a-Ti0.50Si0.50/Si (contact sample 6, dopant: B_Si, plane 4, site 3, NN: 4 Si); a tunnelling model on HSE06 with spin–orbit coupling; log₁₀ of contact resistivity ρc in Ω-cm² -9.21
Ga substituting for Si on the film side of the interface between Si and amorphous Ti0.50Si0.50 (sample 3, site 1, coordinated by 4 Ti and 3 Si); a tunnelling model on HSE06 with spin–orbit coupling; log₁₀ of contact resistivity ρc in Ω-cm² -7.97